First-principles data

β-Si3N4(0001) with 6.0 NH2 and 6.0 NH per nm², reaction N-SiH(NMe2)2* + N → N-Si(NMe2)2* + NH (hydrogen abstraction by a radical; following N-H* + SiH(NMe2)3 → N-SiH(NMe2)2* + HNMe2; the grafted Si is bonded to one NH of the surface), 1.50 nm² cell by r2SCAN+rVV10 → ε_HOMO of the starting slab relative to the vacuum level -4.39 eV, E_LUMO − E_vac of the slab before reaction -0.66 eV, change in outward dipole moment per cell from the initial surface to the transition state -0.08 e Å
(101) surface of α-cristobalite SiO2 with 4.9 Q³ silanols per nm², reaction O-H* + SiH3(NEt2) → O-SiH3* + HNEt2 (first ligand exchange), 1.63 nm² cell by r2SCAN+rVV10 → vacuum-aligned highest occupied eigenvalue of the slab in the final state without any gas-phase product -7.97 eV, lowest unoccupied eigenvalue of the final-state slab (E_vac = 0, any gas-phase product removed) -1.45 eV, reaction-induced change in the cell's outward surface dipole, with any gaseous byproduct removed, relative to the surface before the step 0.18 e Å
Cl-Si(100) surface (2×1, 1 Cl on each dimer atom), etch step (*O)2(*SiCl)SiCl → the surface without it + SiCl2(g) (SiCl2 leaving, with its neighbour's Cl; O inserted in two of its back bonds), 1.18 nm² cell by r2SCAN+rVV10 (remark: its k-points omit Γ, so the gap may be too wide) → position of the slab's highest filled level prior to reaction, with the vacuum level set to zero -6.19 eV, vacuum-aligned LUMO level of the starting slab -4.60 eV